Calculated properties

Q: What does HSE06 hybrid DFT give for In2GaScAl2N6 (space group Cm) (remark: doubtful: it includes the strain energy of another functional's geometry)?
A: The energy of mixing ΔE_mix (reference states: In2GaAl3N6 and In2GaSc3N6, both in space group P31m) is -12.39 meV/atom.